Simulation summary

Formula & System & Method & Remark & Result \\
\hline
InGaAs2 & recoiling Ga atom, CuAu-ordered zinc blende structure, bonded to 4 As, 144-atom cell at 0 K, kicked along [-0.75 1 0.93], 65° from pointing at a bonded neighbour, on a line that passes 2.0 Å from the In atom 3.6 Å ahead & r²SCAN molecular dynamics & not checked against measurements & energy stored in the relaxed damage (after a recoil of 8.29 eV) 4.65 eV \\
BN & PKA on the B sublattice, hexagonal BN structure, atom with 3 N neighbours, 192 atoms at 0 K, lattice from r2SCAN+rVV10, recoil direction [-1 0.31 0.69 0.57] (47° from a bond), passing 0.8 Å from the N atom 4.0 Å along the path, one run with a 42.8 eV recoil & RPBE on r²SCAN geometries & not checked against measurements; run without spin, though a magnetic state lies lower & energy stored in the relaxed damage 17.28 eV \\